Formula; Symmetry; Case; Functional; Remark; Result
tetragonal lanthanum vanadate; -; Pd substitutional on vanadium (Pd_V), 1/6 substitution; r²SCAN+rVV10; -; substitution energy 11.40 eV
Na2YAgI6; R3; -; r2SCAN; -; "lattice constant a 7.862 Å; lattice constant c 21.99 Å"
Pd7Au3(100) surface; C2/m; 14.0 Å thick film; PBEsol; -; work function 5.15 eV
MgAu4CuAl2; R-3m; neutral O interstitial, 32-atom cell; r2SCAN; -; density of states within about 0.4 eV of the Fermi level 0.255 states/eV per atom
vanadium aluminum carbide MAX phase; -; Cl substitutional on C (Cl_C), 1/8 substitution; PBEsol; -; density of states within about 0.4 eV of the Fermi level 0.586 states/eV per atom
Mn5Co2; C2/c; -; MEAM (force field); without LO-TO splitting; top optical phonon 246 cm⁻¹
La3RuIn(10-10) surface; P63/mmc; 6.5 Å thick film; r2SCAN; -; surface energy 0.66 J/m²
RbBeCl3; C2/m; neutral H interstitial, 30-atom cell; v2-sregTM; doubtful: differences from other cells or methods may come from unequal k-meshes, smearings or other settings; largest spin moment on one atom 0.351 μB